[SCAN] NbIr (space group P4/mmm), -0.5% uniaxial strain along [100]: calculated band gap = 0.00 eV; vs measured: unstrained NbIr (phase not stated): band gap 0 eV (a metal, no gap)